gaseous In(CH3)3 by RPBE//r2SCAN+rVV10 (remark: only r2SCAN+rVV10 has a lab check's verdict) -> dimerisation energy per dimer, negative if bound 0.20 eV
gaseous GaF2(OCH3) by r2SCAN+rVV10 -> dimerisation energy per dimer, negative if bound -2.56 eV